DFT results

LAK on r2SCAN geometries gives an O atom (bonded to 1 Ga and 2 Zn; 2.60 Å from the defect) at interstitial H (charge +1; as a hydroxyl; nearest metals Zn at 2.6 Å, In at 2.7 Å, In at 2.8 Å, Ga at 3.2 Å and Ga at 3.2 Å) in a-InGaZnO$_4$ at a low density of 5.53 g/cm³ (remark: such values missed their lab check; a learned potential made the glass; includes a lasting rearrangement of the glass) a ¹⁷O quadrupole coupling C_Q (eQV_zz/h) of 4.32 MHz.